Calculated properties

With r2SCAN, we obtain for Ir3Cd7 (Im-3m) (-1% biaxial strain in the (111) plane) a lattice constant a of 9.421 Å, a density of 10.84 g/cm³, a mean distance to the nearest neighbour of 2.747 Å, a shortest distance from Ir to its first shell of neighbours of 2.715 Å, a longest distance from Ir to its first shell of neighbours of 2.817 Å and a strain normal to the (111) plane of 1.338 %.

Calculations on Au2CuAsO4 (P1) with HSE06 yield a computed smallest direct gap of 1.443 eV.